Simulation summary

At the r²SCAN-D4/SMD//B3LYP-D4 with no outer waters level, the aqueous conversion of [Pt(C3H2O4)(OH)2(H2O)2] (octahedral, singlet, ligand bound by 2 carboxyl O) to [Pt(C3H3O4)(OH)3(H2O)2] (octahedral, singlet, ligand bound by 1 carboxyl O, protonated at carboxyl O) (balanced by liquid water; ligand, in any protonation state: malonate) (remark: not checked against measurements) shows a ΔG⦵ at 25 °C of 16.9 kJ mol⁻¹.

According to r²SCAN ΔSCF on r²SCAN+rVV10 geometries, a Cl atom (in Cl2HSi; bonded to Si) of reacted SiHCl3 (split into Cl2HSi (on Ga and O) and Cl (on Ga)) on bare β-Ga2O3 (010) surface (0.73 nm⁻² coverage) (remark: not checked against measurements; the surface is metastable, as it has a lower form; other products may be lower) has a Cl 2p3/2 BE shift (reference: Cl attached to Si in SiHCl3 vapor) of -0.19 eV, a Cl 2p3/2 CLS in the initial-state approximation, relative to Cl bonded to Si in isolated SiHCl3 molecules of 0.97 eV and a Cl 2p3/2 core-level shift minus its initial-state part, relative to Cl bonded to Si in gas-phase SiHCl3 of -1.16 eV.

According to HSE06 ΔSCF, an added N atom (bonded to 1 O at 1.47 Å, 1 Si at 1.78 Å, 1 Zn at 1.91 Å and 1 In at 2.28 Å; 0.3 Å into the amorphous InGaZnO4 from the interface) at an O vacancy with added N (charge +1; 0.3 Å into the amorphous InGaZnO4 from the interface) in a stack of a-SiO2/a-InGaZnO4 stack (remark: atoms' shifts narrowly missed their lab check; one small model of the interface; includes a wider rearrangement of the stack) has a N 1s core-level binding energy referenced to the a-InGaZnO4 VBM (calibrated against one experimental line) of 396.58 eV.

At the optB88-vdW//rev-vdW-DF2 level, the reaction Ti(CH3)2Cp2(g) + Si2H6(g) → TiSi2(s) + 2 CpH(g) + 1/2 C2H4(g) + 2 H2(g) + CH4(g) (remark: this method missed its lab check, putting depositions too far uphill) shows a reaction energy (electronic) of 0.01 eV, a ΔG at 200 °C with each gas at 1 bar of -2.13 eV, a ΔG at 300 °C with each gas at 1 bar of -2.56 eV and a ΔG at 400 °C with each gas at 1 bar of -2.98 eV.